Simulation summary

Task: estimate the TASK result for NaTlMnH6 in F-43m, no. 216 (remark: not the ground state; doubtful).
Answer: harmonic average of the effective mass of holes over crystal directions 1.054 mₑ